According to rev-vdW-DF2, W2Rh3Co3 (#187) has a mean density of states in a window of roughly ±0.4 eV centred on E_F of 0.808 states/eV per atom, a degree of spin polarisation around E_F of -4.84 % and a maximum local spin moment of 0.587 Bohr magnetons.
According to optB88-vdW, a neutral Sb self-interstitial in LiMnSb (#129) (24-atom supercell) has a theoretical ε(lowest unoccupied) − ε(highest occupied) of 0.000 eV.
At the DFT-HSE06 level, a neutral Ir-on-Si antisite (next to 3 Ir) in Ca3Ir2Si4 (#12) (27-atom cell, μ_i = μ_i(pure element)) (remark: doubtful: it includes the strain energy of another functional's geometry) shows a formation energy of 2.06 eV.
According to DFT-HSE06, As substituting for O (2-fold site) in Rb3NaW2O8 (P-3m1) (1 in 16) (remark: doubtful: the cell's symmetry or starting geometry may have kept it from a lower structure) has a theoretical largest eigenvalue gap in the neighborhood of the Fermi level of 2.467 eV and a theoretical ε(lowest unoccupied) − ε(highest occupied) of 0.874 eV.
According to MACE-MPA-0 (machine-learned potential), a neutral S vacancy (next to 5 Ca and 1 Sr) in SrCa4S5 (C2/m) (30-atom cell, from the pure elements) has a formation energy of 4.59 eV.
At the DFT-HSE06 level, Cd4O2SeS (#82) shows a theoretical bandgap of 1.09 eV.
According to DFT-PBEsol, a Bi dopant on a Pt site in orthorhombic PtSi (#62) (1 of 16 replaced) has an energy of substitution of 5.14 eV.
According to SevenNet-0 (machine-learned potential), a neutral missing Al atom (site 1 of 2) in ScGa3Al2N6 (#146) (48-atom cell, μ_i = μ_i(pure element)) has a formation energy of 8.53 eV.